[DFT-LDA] Ga2NiS4 (space group C2/m, no. 12): largest local spin magnetic moment μ_spin = 0.821 μ_B
[r²SCAN] SnSSe (space group P3m1, no. 156), bismuth substituting for selenium, (0001)-oriented, in-plane biaxial strain of -1.2%, 1 of 9 sites doped (remark: doubtful): total spin moment ms of the cell = 0.500 μ_B, largest local spin magnetic moment μ_spin = 0.100 μ_B
[GGA-PBEsol] stannite-type SnFeCu2Se4, neutral missing tin atom, 32-atom supercell: density of states within about 0.4 eV of the Fermi energy = 0.550 states/eV per atom, DOS spin polarization near EF = -17.67 %, largest local spin magnetic moment μ_spin = 2.955 μ_B
[GGA-PBE] SnGeSi4N8 (space group Pm, no. 6), neutral missing silicon atom (site 1 of 4), 28-atom supercell (remark: doubtful): total spin moment ms of the cell = 4 μ_B, largest local spin magnetic moment μ_spin = 0.309 μ_B
[HSE] TiSiC2 (space group P3m1, no. 156): calculated width of the largest electronic gap close to EF = 1.808 eV, calculated gap between the highest occupied and lowest unoccupied levels = 1.808 eV
[GGA-PBEsol] tetragonal perovskite PbBaO3, (100)-oriented surface, 9.0 Å slab: EA = 5.5 eV
[GGA-PBEsol] 1T-TiLiS2: unit-cell parameter a = 3.388 Å, length of lattice vector c = 6.180 Å, D_calc = 3.215 g/cm3, ⟨dNN⟩ = 2.469 Å, shortest nearest-neighbor distance = 2.445 Å [expt.: a = 3.455, c = 6.195 Å]
[GGA-PBE] C49 TiSi2 (space group Cmcm), (100) surface, 3.5 Å film: surface energy γ = 2.1 J/m^2
[DFT-LDA] ordered ZnSe0.8Te0.2 (space group Cm, no. 8): unit-cell parameter a = 6.939 Å, b lattice parameter = 4.007 Å, length of lattice vector c = 16.51 Å
[r2SCAN+D3(BJ)-ATM] MoW2N3 (space group Cm, no. 8): density of states within about 0.2 eV of the Fermi energy = 0.506 states/eV per atom
[GGA-PBEsol] LaTe2 (space group Pma2), (100) surface, 11.3 Å film: ⟨dNN⟩ = 3.178 Å, slab thickness d between the centres of the outermost atoms = 9.587 Å, shortest nearest-neighbor distance = 3.140 Å
[DFT-LDA] B20 MnSi, (001)-oriented surface, 6.7 Å slab: magnetic moment per atom = 0.8 μB per atom
[DFT-LDA] SbSI (space group Pnma): average electron effective mass = 0.31 mₑ
[PET-OMAD-S (machine-learned potential)] Pb6S5Se (space group P2/m, no. 10), indium substituting for lead (site 1 of 4), site fraction 1/12: substitutional energy = 0.3 eV
[RPBE] AlTi2As (space group Imm2, no. 44): calculated band gap Eg = 0.0 eV
[GGA-PBE] TaHfC2 (space group R-3m, no. 166): density of states within about 0.4 eV of the Fermi energy = 0.265 states/eV per atom
[r²SCAN] ordered Sn0.625Si0.375 (space group P-43m, no. 215): G_VRH = 36.17 GPa, Hill-averaged Young's modulus = 89.53 GPa, highest Gamma-point phonon wavenumber of the calculated cell = 333.0 cm⁻¹, mixing enthalpy (reference states: Si and Sn, both in space group Fd-3m) = 142.0 meV/atom
[GGA-PBEsol] ZnMgSSe (space group P3m1, no. 156), (11-20)-oriented surface, 6.0 Å slab: EA = 3.4 eV
[PBE0@PBE] GaInSSe (space group R3m, no. 160), two-dimensional (2D) nanosheet, 2-layer slab: calculated minimum direct energy gap = 2.612 eV
[r²SCAN] MoSSe, Cl substituting for Se in a sheet, 8.33% Cl (remark: doubtful: a missing or small moment may come from starting with too little spin, or none): average distance from the dopant site to its 3 nearest neighbors = 2.494 Å
[PET-OMat-S (machine-learned potential)] willemite-II Si3N4, neutral missing silicon atom, in the nitrogen-rich limit, using a cell of 28 atoms: energy of formation = 7.6 eV
[GGA-PBE] LiF2H (space group R-3m, no. 166), neutral missing fluorine atom, 32-atom supercell, -2% in-plane biaxial strain, (0001)-oriented in the ordered crystal's frame: mean outward displacement of first-shell atoms from the defect site = -0.521 Å, displacement d_max of the most displaced host atom = 0.521 Å
[GGA-PBEsol] Ge4SSeTe2 (space group Pm, no. 6), arsenic substituting for selenium, site fraction 1/4: unit-cell parameter a = 4.131 Å, b lattice parameter = 3.992 Å, length of lattice vector c = 11.44 Å, average distance from the dopant site to its 6 nearest neighbors = 2.732 Å, relative change in volume per atom = -1.251 %
[DFT-LDA] BiSb3Te6 (space group Cm, no. 8), neutral missing tellurium atom (site 4 of 6), 30-atom supercell: calculated gap between the highest occupied and lowest unoccupied levels = 0.129 eV
[r²SCAN] ordered As2Se0.5S2.5, two-dimensional (2D) nanosheet (remark: doubtful: it includes the strain energy of another functional's geometry): enthalpy of formation = -0.1 eV/atom
[GGA-PBE] Ca4CTeI2 (space group C2/m, no. 12), (010)-oriented surface, 4.2 Å slab: calculated band gap Eg = 1.0 eV
[GGA-PBE] InAl2ScN4 (space group Cm, no. 8): mean separation ⟨d⟩ between scandium and its 6 closest neighbors = 2.222 Å, mean separation ⟨d⟩ between aluminum and its 6 closest neighbors = 2.139 Å
[RPBE+D3] LiZnN (space group F-43m), (110) surface, 7.0 Å film: E_vac − E_VBM = 2.7 eV
[GGA-PBEsol] PtNi2 (space group P2/m), (001) surface, 6.3 Å film: WF = 5.4 eV
[GGA-PBEsol] ordered AlAs0.5Sb0.5 (space group Cm, no. 8), (010)-oriented surface, 5.3 Å slab: ⟨dNN⟩ = 2.678 Å, slab thickness d between the centres of the outermost atoms = 3.673 Å, shortest nearest-neighbor distance = 2.624 Å
[r2SCAN+rVV10] MgZn4S5 (space group R3m), (11-20) surface, 5.8 Å film: calculated minimum direct energy gap = 3.201 eV
[GGA-PBEsol] Mg6TeSeO12 (space group R-3) (remark: doubtful): harmonic average of the effective mass of holes over crystal directions = 4.459 mₑ